At the PBEsol on rescaled r2SCAN geometries level, a substrate-free layer, 0.63 nm thick, parallel to the (0001) plane of vanadium disilicide (P6222) (thickness 3 ML, temperature 300 K, current direction [10-10]) (remark: not checked against measurements) shows a width-normalized ballistic conductance of 3.36 G₀/nm, a specific ballistic conductance Gb/A of 0.412 ×10¹⁵ S/m², a conductance per unit cross section relative to bulk in the ballistic limit of 0.971, a σ/σ_bulk (same constant τ) of 1.17 and a ratio of majority-spin to total ballistic conductance of 42 %.
According to PBEsol + non-self-consistent spin-orbit coupling on rescaled r2SCAN geometries, a substrate-free layer, 1.22 nm thick, parallel to the (11-20) plane of elemental ruthenium (P63/mmc) (thickness 9 ML, temperature 300 K, current direction [1-100]) (remark: not checked against measurements; functionals differ widely on its moments) has a conductance per unit width in the ballistic limit (Fermi energy shifted by -0.2 eV) of 9.76 G₀/nm, a conductance per unit width in the ballistic limit (Fermi energy shifted by -0.1 eV) of 11.4 G₀/nm, a conductance per unit width in the ballistic limit (Fermi energy shifted by +0.1 eV) of 11.0 G₀/nm and a conductance per unit width in the ballistic limit (Fermi energy shifted by +0.2 eV) of 11.8 G₀/nm.
According to PBEsol + non-self-consistent spin-orbit coupling on rescaled r2SCAN geometries, a free-standing 3.08 nm thick (111) film of Rh (Fm-3m) (14 atomic layers, 300 K, current along [1-21]) (remark: not checked against measurements; functionals differ widely on its moments) has a conductance per unit width in the ballistic limit (Fermi energy shifted by -0.2 eV) of 73.8 G₀/nm, a conductance per unit width in the ballistic limit (Fermi energy shifted by -0.1 eV) of 71.6 G₀/nm, a conductance per unit width in the ballistic limit (Fermi energy shifted by +0.1 eV) of 71.3 G₀/nm and a conductance per unit width in the ballistic limit (Fermi energy shifted by +0.2 eV) of 71.6 G₀/nm.
At the r2SCAN on rescaled PBEsol geometries level, a substrate-free layer, 2.4 nm thick, parallel to the (110) plane of cobalt monoaluminide (Pm-3m) (thickness 12 ML, temperature 300 K, current direction [001]) (remark: not checked against measurements) shows a width-normalized ballistic conductance of 14.9 G₀/nm, a specific ballistic conductance Gb/A of 0.483 ×10¹⁵ S/m², a conductance per unit cross section relative to bulk in the ballistic limit of 1.16 and a σ/σ_bulk (same constant τ) of 0.885.
According to r²SCAN, a free-standing 1.83 nm thick (001) film of TiAl (P4/mmm) (indices of the four-atom cell, 9 atomic layers, both faces Al-terminated, 300 K, current along [100]) (remark: not checked against measurements) has a width-normalized ballistic conductance of 15.6 G₀/nm, a specific ballistic conductance Gb/A of 0.660 ×10¹⁵ S/m², a conductance per unit cross section relative to bulk in the ballistic limit of 0.774 and a σ/σ_bulk (same constant τ) of 0.731.
According to PBEsol on rescaled r2SCAN geometries, a free-standing 0.84 nm thick (001) film of NiSi (Pnma) (12 atomic layers, both faces Si-terminated and cut 0.59 Å above the next Ni layer, with 5.9 H atoms/nm² adsorbed in an ordered layer on the top face, 300 K, current along [010]) (remark: not checked against measurements) has a conductance per unit width in the ballistic limit (Fermi energy shifted by -0.2 eV) of 5.87 G₀/nm, a conductance per unit width in the ballistic limit (Fermi energy shifted by -0.1 eV) of 6.40 G₀/nm, a conductance per unit width in the ballistic limit (Fermi energy shifted by +0.1 eV) of 5.54 G₀/nm and a conductance per unit width in the ballistic limit (Fermi energy shifted by +0.2 eV) of 5.31 G₀/nm.
According to r²SCAN, a substrate-free layer, 2.39 nm thick, parallel to the (0001) plane of molybdenum monophosphide (P-6m2) (thickness 15 atomic layers, two Mo-terminated surfaces, T = 300 K, I ∥ [11-20]) (remark: not checked against measurements) has a conductance per unit width in the ballistic limit (Fermi energy shifted by -0.2 eV) of 17.7 G₀/nm, a conductance per unit width in the ballistic limit (Fermi energy shifted by -0.1 eV) of 18.2 G₀/nm, a conductance per unit width in the ballistic limit (Fermi energy shifted by +0.1 eV) of 16.7 G₀/nm and a conductance per unit width in the ballistic limit (Fermi energy shifted by +0.2 eV) of 16.2 G₀/nm.
At the r²SCAN level, a substrate-free layer, 1.81 nm thick, parallel to the (110) plane of moly disilicide (I4/mmm) (slab of 8 atomic layers, ordered O adlayer (5.6 atoms/nm²) on the top surface, 300 K, transport along [1-10]) (remark: not checked against measurements) shows a conductance per unit width in the ballistic limit (Fermi energy shifted by -0.2 eV) of 4.52 G₀/nm, a conductance per unit width in the ballistic limit (Fermi energy shifted by -0.1 eV) of 4.21 G₀/nm, a conductance per unit width in the ballistic limit (Fermi energy shifted by +0.1 eV) of 6.64 G₀/nm and a conductance per unit width in the ballistic limit (Fermi energy shifted by +0.2 eV) of 6.72 G₀/nm.
At the PBEsol + non-self-consistent spin-orbit coupling on rescaled r2SCAN geometries level, a substrate-free layer, 1.77 nm thick, parallel to the (110) plane of iridium (Fm-3m) (thickness 13 ML, temperature 300 K, current direction [001]) (remark: not checked against measurements) shows a conductance per unit width in the ballistic limit (Fermi energy shifted by -0.2 eV) of 23.7 G₀/nm, a conductance per unit width in the ballistic limit (Fermi energy shifted by -0.1 eV) of 22.9 G₀/nm, a conductance per unit width in the ballistic limit (Fermi energy shifted by +0.1 eV) of 22.6 G₀/nm and a conductance per unit width in the ballistic limit (Fermi energy shifted by +0.2 eV) of 22.5 G₀/nm.
At the PBEsol on rescaled r2SCAN geometries level, a substrate-free layer, 1.42 nm thick, parallel to the (111) plane of metallic silver (Fm-3m) (thickness 6 ML, temperature 300 K, current direction [1-21]) (remark: not checked against measurements) shows a conductance per unit width in the ballistic limit (Fermi energy shifted by -0.2 eV) of 15.5 G₀/nm, a conductance per unit width in the ballistic limit (Fermi energy shifted by -0.1 eV) of 15.4 G₀/nm, a conductance per unit width in the ballistic limit (Fermi energy shifted by +0.1 eV) of 15.9 G₀/nm and a conductance per unit width in the ballistic limit (Fermi energy shifted by +0.2 eV) of 16.2 G₀/nm.
At the r²SCAN level, a substrate-free layer, 1.17 nm thick, parallel to the (100) plane of niobium monophosphide (I41md) (thickness 7 ML, temperature 300 K, current direction [010]) (remark: not checked against measurements; magnetic here, unlike the bulk, perhaps spuriously; functionals differ widely on its moments) shows a conductance per unit width in the ballistic limit (Fermi energy shifted by -0.2 eV) of 5.09 G₀/nm, a conductance per unit width in the ballistic limit (Fermi energy shifted by -0.1 eV) of 5.48 G₀/nm, a conductance per unit width in the ballistic limit (Fermi energy shifted by +0.1 eV) of 2.90 G₀/nm and a conductance per unit width in the ballistic limit (Fermi energy shifted by +0.2 eV) of 3.55 G₀/nm.
At the r2SCAN on rescaled PBEsol geometries level, a free-standing 2.94 nm thick (111) film of Pt (Fm-3m) (13 atomic layers, 300 K, current along [10-1]) (remark: not checked against measurements) shows a width-normalized ballistic conductance of 66.9 G₀/nm, a specific ballistic conductance Gb/A of 1.75 ×10¹⁵ S/m², a conductance per unit cross section relative to bulk in the ballistic limit of 0.862 and a σ/σ_bulk (same constant τ) of 0.714.
At the r²SCAN level, a free-standing 1.39 nm thick (110) film of Cu (Fm-3m) (11 atomic layers, 300 K, current along [001]) (remark: not checked against measurements) shows a conductance per unit width in the ballistic limit (Fermi energy shifted by -0.2 eV) of 17.4 G₀/nm, a conductance per unit width in the ballistic limit (Fermi energy shifted by -0.1 eV) of 17.4 G₀/nm, a conductance per unit width in the ballistic limit (Fermi energy shifted by +0.1 eV) of 17.4 G₀/nm and a conductance per unit width in the ballistic limit (Fermi energy shifted by +0.2 eV) of 18.0 G₀/nm.
According to PBEsol + non-self-consistent spin-orbit coupling on rescaled r2SCAN geometries, a substrate-free layer, 1.19 nm thick, parallel to the (111) plane of wolfram (Im-3m) (thickness 13 ML, temperature 300 K, current direction [10-1]) (remark: not checked against measurements) has a conductance per unit width in the ballistic limit (Fermi energy shifted by -0.2 eV) of 6.22 G₀/nm, a conductance per unit width in the ballistic limit (Fermi energy shifted by -0.1 eV) of 5.77 G₀/nm, a conductance per unit width in the ballistic limit (Fermi energy shifted by +0.1 eV) of 6.28 G₀/nm and a conductance per unit width in the ballistic limit (Fermi energy shifted by +0.2 eV) of 5.08 G₀/nm.
According to r²SCAN, a substrate-free layer, 0.24 nm thick, parallel to the (111) plane of scandium trialuminide (Pm-3m) (1 ML, T = 300 K, I ∥ [1-21]) (remark: not checked against measurements) has a width-normalized ballistic conductance of 2.43 G₀/nm, a specific ballistic conductance Gb/A of 0.799 ×10¹⁵ S/m², a conductance per unit cross section relative to bulk in the ballistic limit of 1.42 and a σ/σ_bulk (same constant τ) of 0.929.
At the r²SCAN level, a substrate-free layer, 2.98 nm thick, parallel to the (001) plane of titanium disilicide (Fddd) (slab of 14 atomic planes at 300 K, current flow parallel to [1-10], indexed with a shortest and c longest) (remark: not checked against measurements) shows a width-normalized ballistic conductance of 18.1 G₀/nm, a specific ballistic conductance Gb/A of 0.469 ×10¹⁵ S/m², a conductance per unit cross section relative to bulk in the ballistic limit of 0.754 and a σ/σ_bulk (same constant τ) of 0.560.